formula  system  method  remark  IR intensity gain per cell, expressed as a single line of equal peak height [km/mol]
Si(111) with a full monolayer of H in on-top sites  gain peak (mostly the C-H stretch of CH2 bonded to C and N; the lower in wavenumber of 2 such) in the infrared difference spectrum (after less before, reacting groups only, field normal to the surface, 20 cm-1 line width) of the step Si-H* + Hf(NEtMe)4 → Si-Hf(NEtMe)3* + HNEtMe, A_cell = 1.2 nm²  r2SCAN+rVV10  not checked against measurements; this method's intensities are noisy on Si and Ge, and weak ones by twofold or more; the product may have lower forms  130